hybrid DFT (HSE06) gives Cᵢ diffusion in monoclinic ZrO₂ (charge state -2) (remark: this method missed its lab check) a barrier height for (1 0 0) in-plane migration of 2.03 eV.
r²SCAN with HSE06 band edges predicts that interstitial Ba in BaSr3F8 (Pm-3m) has a number of unpaired electrons per defect of charge +2 of 0.00, a number of unpaired electrons per defect of charge +1 of 1 and a number of unpaired electrons per defect of charge 0 of 2.